{"compound": "zinc-blende carborundum", "system": "substitutional vanadium impurity at the carbon site, charge +3, V relaxed off the site, like an interstitial beside a vacancy, no free-carrier scattering", "method": "PBEsol (partly with r2SCAN force constants) + T-matrix and Boltzmann transport", "remark": "the same calculation in r2SCAN missed its lab check on dopants that give free carriers; the defect's scattering is probably a little low; may not be converged in the phonon mesh; rough, as it's largely extrapolated to long waves", "lattice thermal conductivity at 300 K (1e21 defects/cm³) [W/(m K)]": 55.3}